Computed values

amorphous InGaZnO4, In atom (neighbours O at 2.10, 2.12, 2.15, 2.23 and 2.36 Å; nearest metal Ga at 3.05 Å; 2.17 Å from the defect) with the most spin in its sphere at an O vacancy (charge +1; the missing O was bonded to 3 In and 1 Ga; nearest metals In at 2.1 Å, In at 2.2 Å, In at 2.3 Å, Ga at 2.3 Å and Ga at 3.3 Å) / LAK on r²SCAN geometries (remark: a learned potential made the glass; it may ionize in a larger cell; this form is never the stable one in HSE06) / s-orbital spin population in the atom's PAW sphere 0.061 electrons / p spin population ρp inside the atom's PAW sphere 0.043 electrons / d-projected spin population within the atomic PAW sphere 0.007 electrons
amorphous 1:3:6 indium-gallium-zinc oxide, O atom (neighbours Ga at 1.87 Å (which has 4 O), Zn at 1.98 Å (4 O), Ga at 2.21 Å (4 O), Zn at 2.21 Å (4 O), Zn at 2.49 Å (5 O); 2.88 Å from the defect) at an O vacancy (charge +1; the missing O was bonded to 1 Ga and 2 Zn; nearest metals Zn at 1.8 Å, Ga at 1.8 Å, Ga at 2.8 Å, Zn at 2.9 Å and Zn at 3.4 Å) / r2SCAN meta-GGA (remark: a learned potential made the glass; it may ionize in a larger cell; this form is never the stable one in HSE06) / s-orbital spin population in the atom's PAW sphere 0.007 electrons / p spin population ρp inside the atom's PAW sphere 0.032 electrons
amorphous In-Ga-Zn oxide (In:Ga:Zn = 3:2:1), Ga atom (neighbours O at 1.84, 1.84 and 1.88 Å; nearest metal Ga at 3.03 Å; 1.98 Å from the defect) with the most spin in its sphere at an O vacancy (charge +1; the missing O was bonded to 2 In, 1 Ga and 1 Zn; nearest metals Ga at 2.0 Å, Zn at 2.5 Å, In at 2.7 Å, In at 3.1 Å and In at 3.6 Å) / HSE06 on r²SCAN geometries (remark: a learned potential made the glass; it may ionize in a larger cell; this form is never the stable one in HSE06) / s-orbital spin population in the atom's PAW sphere 0.105 electrons / p spin population ρp inside the atom's PAW sphere 0.099 electrons / d-projected spin population within the atomic PAW sphere 0.009 electrons
amorphous Ga₂O₃, Ga atom (neighbours O at 1.87, 1.87, 1.93, 1.96 and 2.09 Å; nearest metal Ga at 2.96 Å; 4.58 Å from the defect) at an O vacancy holding one H (charge 0; as H on metal; the missing O was bonded to 3 Ga; nearest metals Ga at 1.8 Å, Ga at 2.0 Å, Ga at 2.2 Å, Ga at 3.2 Å and Ga at 3.3 Å) / LAK on r²SCAN geometries (remark: a learned potential made the glass; this form is never the stable one in HSE06) / s-orbital spin population in the atom's PAW sphere 0.002 electrons / p spin population ρp inside the atom's PAW sphere 0.000 electrons / d-projected spin population within the atomic PAW sphere 0.001 electrons
amorphous In₂O₃, O atom (neighbours In at 2.21 Å (which has 6 O), In at 2.28 Å (6 O), In at 2.30 Å (5 O), In at 2.32 Å (4 O); 2.46 Å from the defect) at an O vacancy holding one H (charge 0; as H on metal; the missing O was bonded to 3 In; nearest metals In at 1.6 Å, In at 2.1 Å, In at 2.4 Å, In at 3.1 Å and In at 3.8 Å) / LAK on r²SCAN geometries (remark: a learned potential made the glass; this form is never the stable one in HSE06) / s-orbital spin population in the atom's PAW sphere 0.005 electrons / p spin population ρp inside the atom's PAW sphere 0.057 electrons
amorphous indium-zinc oxide (1:2 In:Zn), In atom (neighbours O at 2.08, 2.08, 2.13, 2.13 and 2.18 Å; nearest metal Zn at 2.98 Å; 3.24 Å from the defect) at interstitial H (charge 0; as H on metal; nearest metals Zn at 1.8 Å, Zn at 1.8 Å, Zn at 1.9 Å, Zn at 2.8 Å and In at 3.2 Å) / HSE06 on r²SCAN geometries (remark: a learned potential made the glass; this form is never the stable one in HSE06) / s-orbital spin population in the atom's PAW sphere -0.001 electrons / p spin population ρp inside the atom's PAW sphere -0.002 electrons / d-projected spin population within the atomic PAW sphere 0.001 electrons
amorphous 1:1:2 indium-gallium-zinc oxide, Zn atom (neighbours O at 1.92, 1.93 and 1.97 Å; nearest metal Zn at 2.61 Å; 1.98 Å from the defect) at an O vacancy (charge +1; the missing O was bonded to 1 In, 1 Ga and 2 Zn; nearest metals Zn at 1.7 Å, Zn at 2.0 Å, In at 2.3 Å, Ga at 2.9 Å and Ga at 3.7 Å) / r2SCAN meta-GGA (remark: a learned potential made the glass; this form is never the stable one in HSE06) / s-orbital spin population in the atom's PAW sphere 0.029 electrons / p spin population ρp inside the atom's PAW sphere 0.041 electrons / d-projected spin population within the atomic PAW sphere 0.015 electrons
amorphous 2:3:1 indium-gallium-zinc oxide, In atom (neighbours O at 2.07, 2.08, 2.18, 2.27 and 2.29 Å; nearest metal In at 3.12 Å; 4.51 Å from the defect) at an O vacancy (charge +1; the missing O was bonded to 3 In; nearest metals In at 2.0 Å, In at 2.1 Å, In at 2.5 Å, Zn at 3.4 Å and Ga at 3.5 Å) / LAK on r²SCAN geometries (remark: a learned potential made the glass; this form is never the stable one in HSE06) / s-orbital spin population in the atom's PAW sphere 0.005 electrons / p spin population ρp inside the atom's PAW sphere 0.000 electrons / d-projected spin population within the atomic PAW sphere 0.001 electrons
amorphous Ga-Zn oxide (Ga:Zn = 1:5), O atom (neighbours Ga at 1.89 Å (which has 4 O), Zn at 1.98 Å (4 O), Zn at 2.03 Å (4 O), Zn at 2.10 Å (3 O); 3.37 Å from the defect) at an O vacancy (charge +1; the missing O was bonded to 4 Zn; nearest metals Zn at 1.8 Å, Zn at 2.3 Å, Zn at 2.5 Å, Zn at 2.7 Å and Zn at 3.1 Å) / LAK on r²SCAN geometries (remark: a learned potential made the glass; it may ionize in a larger cell; this form is never the stable one in HSE06) / s-orbital spin population in the atom's PAW sphere 0.009 electrons / p spin population ρp inside the atom's PAW sphere 0.029 electrons
amorphous 1:3:2 indium-gallium-zinc oxide, In atom (neighbours O at 2.01, 2.04, 2.06 and 2.10 Å; nearest metal Zn at 2.88 Å; 4.49 Å from the defect) at an O vacancy (charge +1; the missing O was bonded to 2 Ga and 1 Zn; nearest metals Ga at 1.7 Å, Zn at 2.9 Å, Ga at 3.0 Å, Ga at 3.1 Å and Ga at 3.3 Å) / r2SCAN meta-GGA (remark: a learned potential made the glass; this form is never the stable one in HSE06) / s-orbital spin population in the atom's PAW sphere 0.008 electrons / p spin population ρp inside the atom's PAW sphere 0.004 electrons / d-projected spin population within the atomic PAW sphere 0.000 electrons
amorphous gallium-zinc oxide (5:1 Ga:Zn), Ga atom (neighbours O at 1.82, 1.90, 1.91 and 1.92 Å; nearest metal Ga at 3.04 Å; 1.59 Å from the defect) at an O vacancy (charge +1; the missing O was bonded to 3 Ga; nearest metals Ga at 1.6 Å, Ga at 2.0 Å, Ga at 2.1 Å, Zn at 3.1 Å and Ga at 3.1 Å) / HSE06 on r²SCAN geometries (remark: a learned potential made the glass; this form is never the stable one in HSE06) / s-orbital spin population in the atom's PAW sphere 0.007 electrons / p spin population ρp inside the atom's PAW sphere 0.009 electrons / d-projected spin population within the atomic PAW sphere 0.007 electrons
amorphous gallium-zinc oxide (1:2 Ga:Zn), Zn atom (neighbours O at 1.91, 1.93, 2.05 and 2.08 Å; nearest metal Zn at 2.92 Å; 4.96 Å from the defect) at an O vacancy holding one H (charge 0; as H on metal; the missing O was bonded to 2 Ga and 2 Zn; nearest metals Ga at 1.8 Å, Zn at 2.6 Å, Zn at 2.8 Å, Zn at 3.3 Å and Ga at 3.4 Å) / r2SCAN meta-GGA (remark: a learned potential made the glass; this form is never the stable one in HSE06) / s-orbital spin population in the atom's PAW sphere -0.002 electrons / p spin population ρp inside the atom's PAW sphere -0.002 electrons / d-projected spin population within the atomic PAW sphere 0.002 electrons